crystal & space group & case & functional & remark & result \\
\hline
hexagonal TiTaSi$_{2}$(11$\bar{2}$0) & P$\bar{6}$m2, #187 & 4.4 Å thick film & PBE & doubtful: it includes the strain energy of another functional's geometry & surface energy 1.97 J m⁻² \\
cubic BaReO$_{3}$ & Pm$\bar{3}$m, #221 & - & r2SCAN & doubtful & density of states within about 0.4 eV of the Fermi energy 0.557 states/eV per atom \\
NbTiO4 & Cmmm & (010) surface, 3.4 Å film & r2SCAN & - & surface energy 1.14 J m⁻² \\
ZrSiC2 & P3m1 & B substituting for C (site 2 of 6), 1 in 24 & LDA & doubtful: it includes the strain energy of another functional's geometry & substitution energy E$_{sub}$ 1.23 eV \\
tetragonal Cu$_{3}$MgCd$_{2}$P$_{4}$ & P$\bar{4}$2m, #111 & - & SevenNet-0 (machine-learned potential) & - & heat of formation -0.06 eV per atom \\
AlSb(110) & - & 4.4 Å thick film & PBE & - & surface energy 0.45 J m⁻² \\
tetragonal GaAl$_{4}$As$_{5}$(100) & I$\bar{4}$, #82 & 4.5 Å thick film & r2SCAN & - & EA 4.60 eV \\
15R-SiC & - & nitrogen on the carbon site (site 2 of 5), on 1 of 20 sublattice sites & PBEsol & doubtful: it includes the strain energy of another functional's geometry & substitution energy E$_{sub}$ -0.69 eV \\
monoclinic MgCdCl4 & No. 13 & - & PBE+D3(BJ) & - & m$_{e}$* 0.47 m_e \\
monoclinic In$_{4}$Se$_{3}$S & Pm, #6 & - & r²SCAN+D3(BJ) & - & hole conductivity effective mass (directional harmonic mean) 0.252 m_e \\
tetragonal BaSrAu$_{4}$O$_{8}$ & I$\bar{4}$, #82 & - & PBE & doubtful & heat of formation -1.11 eV per atom \\
orthorhombic HfZr$_{2}$CN$_{2}$ & Cmcm, #63 & - & PBE & - & heat of formation -1.53 eV per atom \\